PBEsol predicts that layered hexagonal ZnO co-doped with 8.33 cat% Li and 8.33 cat% In, held flat (0 GPa, Zn<sub>40</sub>Li<sub>4</sub>In<sub>4</sub>O<sub>48</sub> quasirandom supercell, single configuration) (remark: not checked against measurements) has a relative energy with respect to the wurtzite phase of 77.5 meV per formula unit.
PBEsol gives zinc blende GaN with Zn on 8.33% of the cation sites and Nb on 4.17% of the cation sites (stress-free, one quasi-random Ga42Zn4Nb2N48 cell) (remark: not checked against measurements) a relative energy with respect to the wurtzite phase of 44.6 meV per formula unit.
LDA gives zinc blende ZnO with uncompensated vacancies on 4.17% of the O sites (Zn<sub>48</sub>O<sub>46</sub> supercell, cell shape and volume relaxed to zero stress) (remark: not checked against measurements) a relative energy with respect to the wurtzite phase of 13.6 meV per formula unit.
LDA predicts that rocksalt Al<sub>0.67</sub>Sc<sub>0.33</sub>N with O on 12.5% of the anion sites and compensating vacancies on 4.17% of the cation sites (0 GPa, Al<sub>30</sub>Sc<sub>16</sub>N<sub>42</sub>O<sub>6</sub> quasirandom supercell, single configuration) (remark: the same calculation in r2SCAN+rVV10 missed its lab check) has a relative energy with respect to the wurtzite phase of -5.3 meV per formula unit.
HSE06 on r²SCAN+rVV10 geometries gives rock salt ZnO with Cd on 16.7% of the cation sites (stress-free, one quasi-random Zn40Cd8O48 cell) (remark: the same calculation in r2SCAN+rVV10 missed its lab check) a relative energy with respect to the wurtzite phase of 248.3 meV per formula unit.
PBEsol predicts that zinc blende GaN with Dy on 25% of the cation sites (stress-free, one quasi-random Ga36Dy12N48 cell) (remark: not checked against measurements) has a relative energy with respect to the wurtzite phase of 67.6 meV per formula unit.
r²SCAN predicts that layered hexagonal phase of GaN with an yttrium cation fraction of 33.3%, constrained to stay flat (0 GPa, Ga<sub>32</sub>Y<sub>16</sub>N<sub>48</sub> quasirandom supercell, single configuration) (remark: not checked against measurements) has a relative energy with respect to the wurtzite phase of 256.4 meV per formula unit.
PBEsol predicts that zinc blende Ga<sub>0.75</sub>Sc<sub>0.25</sub>N with O on 12.5% of the anion sites and compensating vacancies on 4.17% of the cation sites (0 GPa, Ga<sub>34</sub>Sc<sub>12</sub>N<sub>42</sub>O<sub>6</sub> quasirandom supercell, single configuration) (remark: not checked against measurements) has a relative energy with respect to the wurtzite phase of 47.3 meV per formula unit.
LDA predicts that layered hexagonal (held flat) Al0.83Sc0.17N with La on 16.7% of the cation sites (stress-free, one quasi-random Al32Sc8La8N48 cell) (remark: not checked against measurements) has a relative energy with respect to the wurtzite phase of 173.2 meV per formula unit.
PBEsol gives the layered hexagonal polymorph of AlN (kept unbuckled) containing 8.33% beryllium in its cation sublattice and 8.33% oxygen in its anion sublattice (0 GPa, Al<sub>44</sub>Be<sub>4</sub>N<sub>44</sub>O<sub>4</sub> quasirandom supercell, single configuration) (remark: not checked against measurements) a relative energy with respect to the wurtzite phase of 185.9 meV per formula unit.
HSE06 on r²SCAN+rVV10 geometries predicts that (Zn, Hf)-codoped AlN in the rocksalt structure (16.7% and 16.7% of cation sites, respectively) (0 GPa, Al<sub>32</sub>Zn<sub>8</sub>Hf<sub>8</sub>N<sub>48</sub> quasirandom supercell, single configuration) (remark: the same calculation in r2SCAN+rVV10 missed its lab check) has a relative energy with respect to the wurtzite phase of 252.9 meV per formula unit.
r²SCAN predicts that layered hexagonal phase of AlN with a scandium cation fraction of 4.17%, constrained to stay flat (0 GPa, Al<sub>46</sub>Sc<sub>2</sub>N<sub>48</sub> quasirandom supercell, single configuration) (remark: not checked against measurements) has a relative energy with respect to the wurtzite phase of 206.2 meV per formula unit.
r²SCAN+rVV10 predicts that rock salt AlN with Zn on 4.17% of the cation sites and Si on 4.17% of the cation sites (stress-free, one quasi-random Al44Zn2Si2N48 cell) (remark: this method missed its lab check) has a relative energy with respect to the wurtzite phase of 361.6 meV per formula unit.
r²SCAN predicts that erbium-doped GaN, rocksalt phase, doping level 8.33% of cation sites (0 GPa, Ga<sub>44</sub>Er<sub>4</sub>N<sub>48</sub> quasirandom supercell, single configuration) (remark: the same calculation in r2SCAN+rVV10 missed its lab check) has a relative energy with respect to the wurtzite phase of 805.6 meV per formula unit.
LDA predicts that gadolinium-doped Ga<sub>0.75</sub>Sc<sub>0.25</sub>N, rocksalt phase, doping level 2.08% of cation sites (0 GPa, Ga<sub>35</sub>Sc<sub>12</sub>GdN<sub>48</sub> quasirandom supercell, single configuration) (remark: the same calculation in r2SCAN+rVV10 missed its lab check) has a relative energy with respect to the wurtzite phase of 433.6 meV per formula unit.
LDA gives the layered hexagonal polymorph of GaN (kept unbuckled) containing 4.17% zinc in its cation sublattice and 4.17% oxygen in its anion sublattice (0 GPa, Ga<sub>46</sub>Zn<sub>2</sub>N<sub>46</sub>O<sub>2</sub> quasirandom supercell, single configuration) (remark: not checked against measurements) a relative energy with respect to the wurtzite phase of 460.1 meV per formula unit.